Calculated properties

| Crystal | System | Theory | Remark | Result |
|---|---|---|---|---|
| C diffusion along the coincidence interface between Cu (111) and Mo (110) | commensurate 10:8 supercell, rotated 5.3°, with Mo strained 0.3%/-1.7% | PBEsol | the same calculation in r2SCAN missed its lab check; an idealized interface | migration barrier of the interstitial C (along [-101]) 1.14 eV; migration barrier of the interstitial C (along [1-21]) 1.46 eV |
| grain boundary diffusion of C along the Σ7 (321)[-111] symmetric tilt boundary in fcc Au | - | PBEsol | the same calculation in r2SCAN missed its lab check | migration barrier of the interstitial C (along [-111]) 0.70 eV; migration barrier of the interstitial C (along [1-45]) 0.78 eV |
| C diffusion along the coincidence interface of Rh(111) with Ta-terminated WC-type TaN(0001) | 16:13 supercell match, relative rotation 13.9°, with the strain (1.5% and 1.5%) applied to TaN | PBEsol | the same calculation in r2SCAN missed its lab check; an idealized interface | migration barrier of the interstitial C (along [-101]) 2.21 eV; migration barrier of the interstitial C (along [1-21]) 2.21 eV |
| diffusion of C along the (10-13)[1-210] symmetric tilt GB in hcp Ru | - | RPBE | the same calculation in r2SCAN missed its lab check | migration barrier of the interstitial C (along [1-210]) 1.51 eV; migration barrier of the interstitial C (along [30-3-2]) 2.37 eV |
| C diffusion along the Σ9 (114)[1-10] symmetric tilt grain boundary in bcc Mo | - | r2SCAN | this method missed its lab check | migration barrier of the interstitial C (along [1-10]) 1.65 eV; migration barrier of the interstitial C (along [22-1]) 3.46 eV |